Sr2GaSbP in P21/m, (100) surface, 13.9 Å film by r²SCAN → work function 2.87 eV